H loss from adsorbed CH3CHCH2 to give CH3CCH2* and H* on β-Mo2N(001) with Mo/N termination
functional: r²SCAN+rVV10//rev-vdW-DF2
remark: not checked against measurements
ΔE_rxn (species adsorbed separately): -0.07 eV

bare W(110), reaction SiH(NMe2)3 → Si(NMe2)3* + H* (SiH(NMe2)3 = tris(dimethylamino)silane) at a full inhibitor layer of (dimethylamino)trimethylsilane (bound by SiMe3(NMe2) → SiC5H14N* + ½ H2; 2.0 per nm²), 1.48 nm² cell
functional: r²SCAN+rVV10
remark: not checked against measurements; a product has no bond to the surface, and might desorb; other bonds change too
reaction energy from the separated reactants to the adsorbed products: -2.25 eV

the reaction Zn(dmap)* → Zn* + dmap* on Ni(111), dmap: 1-dimethylamino-2-propoxide
functional: optB88-vdW//rev-vdW-DF2
remark: this method puts whole depositions too far uphill
ΔE_rxn (species adsorbed separately): -0.11 eV

the reaction CH3NC(CH2)NCH3* + O* → CH3NC(CH2)NCH2* + OH* on Ru(10-11)
functional: optB88-vdW//rev-vdW-DF2
remark: not checked against measurements
ΔE_rxn (species adsorbed separately): 0.40 eV

a-TiO2 with an OH site density of 4.1 sites/nm², reaction O-H* + Ru(dmbd)(CO)3 → O-Ru(CO)3(dmbd·H)* (Ru(dmbd)(CO)3 = tricarbonyl(2,3-dimethylbutadiene)ruthenium), lateral cell area: 1.46 nm²
functional: r²SCAN+rVV10
remark: not checked against measurements; one patch of a glass that a learned potential made
reaction energy from the separated reactants to the adsorbed products: -0.73 eV

CH3OH(ads) → CH3O(ads) + H(ads) on Rh(111) at a CO precoverage of 9.9 nm⁻², simulation cell of 1.01 nm² in the surface plane
functional: rev-vdW-DF2
remark: not checked against measurements
ΔE_rxn (species adsorbed separately): 0.48 eV

*CHNH2 → *CHNH + *H on the Co/Si-terminated CoSi(100) facet
functional: RPBE//rev-vdW-DF2
remark: not checked against measurements
ΔE_rxn (species adsorbed separately): 0.21 eV

HCO* dissociation to CH* + O* on O/Ir(111) with an initial coverage of 7.8 O atoms/nm², simulation cell of 1.03 nm² in the surface plane
functional: r²SCAN+rVV10//rev-vdW-DF2
remark: not checked against measurements
ΔE_rxn (species adsorbed separately): 0.78 eV

dissociation of adsorbed SiI into adsorbed I and Si on the Si-terminated IrSi(011) surface (lattice parameters b < a < c)
functional: optB88-vdW//rev-vdW-DF2
remark: not checked against measurements; an adsorbate has partly split
ΔE_rxn (species adsorbed separately): -0.14 eV

the reaction SiCl* → Cl* + Si* on Mo(321)
functional: optB88-vdW//rev-vdW-DF2
remark: not checked against measurements
ΔE_rxn (species adsorbed separately): -1.40 eV

reaction cyclo[C(CF3)CHC(CF3)OSiHO]* → SiHOC(CF3)(CHC(CF3)(O))* on Cu(111)
functional: RPBE//rev-vdW-DF2
remark: not checked against measurements
ΔE_rxn (species adsorbed separately): 1.25 eV

cleavage of chlorine from surface-bound MoOCl3, with MoOCl2 and Cl both staying adsorbed, on Mo3Si(110) terminated by silicon
functional: r²SCAN+rVV10//rev-vdW-DF2
remark: this method puts whole depositions too far uphill
ΔE_rxn (species adsorbed separately): -0.18 eV

TiN(111) covered by a complete O layer continuing the N sublattice, with H on one third of the O atoms, reaction O-H* + Hf(NMe2)4 → O-Hf(NMe2)3* + HNMe2 (with further changes of bonds; Hf(NMe2)4 = tetrakis(dimethylamido)hafnium), lateral cell area: 0.93 nm²
functional: optB88-vdW//r²SCAN+rVV10
remark: not checked against measurements; other bonds change too
reaction energy including product desorption, relative to the separated reactants: -3.23 eV

COOH(a) → CO(a) + OH(a) at the Si-terminated Mo5Si3(110) surface
functional: RPBE//rev-vdW-DF2
remark: not checked against measurements
ΔE_rxn (species adsorbed separately): -1.07 eV

Si3H8* → SiH3SiH2SiH2* + H* on Si-terminated C54-TiSi2(111) with 10.3 Cl/nm² preadsorbed, simulation cell of 1.36 nm² in the surface plane
functional: rev-vdW-DF2
remark: not checked against measurements; the surface itself rearranges; the layer rearranges into a lower form than its reference; an adsorbed state may be short-lived; it may split as it lands; the layer has a lower arrangement that the search missed; may include a further rebuilding of the surface
ΔE_rxn (species adsorbed separately): 0.22 eV

silicon (100)-(2×1) with a single hydrogen on each dimer atom, etch step H(g) → H (on its neighbour Si), with the surface's Si-Si parted (the first reaction of H• near the Si-Si back bond of (*Si)2(*SiH)SiH), lateral cell area of 1.18 nm²
functional: HSE06-D3(BJ)//r²SCAN+rVV10 with a CCSD(T) cluster correction
remark: not checked against measurements
ΔE from the separated reactants to the product: -0.90 eV

decomposition of adsorbed Al(CH3CH(CH2)CH3)F2 to adsorbed AlF2 and CH3CH(CH2)CH3 on aluminum-terminated RuAl(100)
functional: optB88-vdW//rev-vdW-DF2
remark: this method puts whole depositions too far uphill
ΔE_rxn (species adsorbed separately): 0.76 eV

bare InP(110) surface, reaction Bi (adatom) + P (top layer) → Bi (top layer) + P (adatom) (an adatom's exchange into the top layer), 1.47 nm² slab cell
functional: HSE06-D3(BJ)//r²SCAN+rVV10
remark: not checked against measurements
E_rxn: 0.56 eV

fluorosilicate glass (SiOF) with 7% F (modelled as Si36F8O68), reaction Si-F + H2O → Si-OH + HF of one molecule with one Si-F bond, at one 1.58 Å bond picked for a low transition state, with the attacked Si bonded to 1 F and 3 O, and the leaving F to 1 Si
functional: r²SCAN+rVV10
remark: this method missed its lab check on reaction energies; the glass is a bond-switching model
overall reaction energy from the separated molecule and glass to the reacted glass and gaseous by-product (negative if exothermic): 0.30 eV

methylated a-SiO2 representing SiOCH, with surface densities of 2.8 nm⁻² for Si-CH3 and 1.4 nm⁻² for OH, reaction [C2H3O2]* + Ru(acac)3 → acac* + [C2H3O2]Ru(acac)2 (Ru(acac)3 = tris(acetylacetonato)ruthenium) at a full inhibitor layer of acetic acid (bound by AcOH + OH* → C2H3O2* + H2O; 0.7 per nm²), lateral cell area: 1.45 nm²
functional: rev-vdW-DF2//r²SCAN+rVV10
remark: not checked against measurements; one patch of a glass that a learned potential made; the by-product is still bonded; the slab may have a lower form
ΔE (separated reactants → intermediate with by-product still attached): 0.55 eV

cleavage of hydrogen from surface-bound AlHBr, with AlBr and H both staying adsorbed, on Al3Ti(110) terminated by aluminum
functional: optB88-vdW//rev-vdW-DF2
remark: this method puts whole depositions too far uphill
ΔE_rxn (species adsorbed separately): 0.09 eV

reaction Al(N(CH3)2)(Cp)* → Al(N(CH3)2)* + (Cp)* on Al-terminated Al3Ta(110)
functional: rev-vdW-DF2
remark: this method puts whole depositions too far uphill
ΔE_rxn (species adsorbed separately): 0.64 eV

amorphous SiOₓ with x = 1.5 (modelled as Si44O66), reaction Si-O + HF → Si-F + H-O of one molecule with one Si-O bond, at one 1.64 Å bond picked as typical, with the attacked Si bonded to 4 O, and the leaving O to 2 Si at an angle of 124° to the bond
functional: r²SCAN+rVV10
remark: this method missed its lab check on reaction energies; the glass is a bond-switching model
reaction energy ΔE referenced to the isolated molecule and the bare glass, negative if favorable: 0.22 eV

RuSi(110) (CsCl type, Ru/Si-terminated): cyclo[CH2CH2CH2CHCH]* → cyclo[CH2CH2CHCHCH]* + H*
functional: r²SCAN+rVV10//rev-vdW-DF2
remark: not checked against measurements
ΔE_rxn (species adsorbed separately): 0.46 eV